Computed values

formula, case, theory, remark, energy change on moving the solute from its most stable bulk Al site to the most stable segregation site (negative if bound) [eV]
Ti at the Σ5 (310)[001] symmetric tilt grain boundary in fcc Al, 0.99 at/nm² of solute, DFT-PBEsol, the same calculation in r2SCAN missed its lab check; the solute's site lies off the boundary plane, 0.06